PBEsol predicts that ZnSiO3 (space group No. 161) has a directionally averaged hole effective mass (harmonic mean) of 1.989 m₀.
PBEsol predicts that Lu2SiGeO7 (space group No. 8) (remark: doubtful) has a directionally averaged hole effective mass (harmonic mean) of 2.829 m₀.
rVV10 gives TaWReS6 (space group No. 8) a directionally averaged hole effective mass (harmonic mean) of 0.769 m₀, a modulus of rigidity (Hill average) of 35.88 GPa, a Young's modulus (Voigt–Reuss–Hill average) of 89.13 GPa and a polycrystalline Poisson's ratio ν (Hill average) of 0.242.
HSE06 gives LiBa3SrB3N6 (space group No. 166) a directionally averaged hole effective mass (harmonic mean) of 0.755 m₀.
PBEsol gives Fr2NaAsBr6 (space group Fm-3m) a directionally averaged hole effective mass (harmonic mean) of 1.682 m₀, a modulus of rigidity (Hill average) of 9.91 GPa, a Young's modulus (Voigt–Reuss–Hill average) of 25.18 GPa, a C11 of 36.64 GPa and a C12 of 9.20 GPa.
mBJ gives Na5AsO4Te (space group P4/nmm) (remark: doubtful) a directionally averaged hole effective mass (harmonic mean) of 3.342 m₀.
PBEsol predicts that Ca3MgC6 (space group No. 6) has a directionally averaged hole effective mass (harmonic mean) of 1.195 m₀, a modulus of rigidity (Hill average) of 18.81 GPa, a Young's modulus (Voigt–Reuss–Hill average) of 51.80 GPa, a highest zone-center phonon frequency of the computed cell of 1733 1/cm, a polycrystalline Poisson's ratio ν (Hill average) of 0.377 and an aggregate compressional wave velocity V_P of 6.399 km s⁻¹.
r2SCAN+D3(BJ) predicts that a 2D sheet of ZrSn3S7Se (space group No. 6) (number of layers: 2) has a directionally averaged hole effective mass (harmonic mean) of 0.316 m₀.
PBEsol predicts that KAg2VO4 (space group No. 121) has a directionally averaged hole effective mass (harmonic mean) of 0.963 m₀.
WC predicts that K2MgGeS4 (space group No. 121) has a directionally averaged hole effective mass (harmonic mean) of 1.628 m₀.
r2SCAN gives ordered Ga0.2Al0.8P0.4As0.6 (space group No. 160) a directionally averaged hole effective mass (harmonic mean) of 0.268 m₀.
r2SCAN predicts that Hg4Sr3ZnO8 (space group No. 166) (remark: doubtful) has a directionally averaged hole effective mass (harmonic mean) of 2.306 m₀.